Simulation summary

## CuNi2IrO6 [#1]
r2SCAN+U results
Cu spin moment magnitude (with SOC): 0.60 μB
Ni spin moment magnitude (with SOC): 1.55 μB
Ir spin moment magnitude (with SOC): 0.84 μB
total ms (with SOC): 2.15 μB per formula unit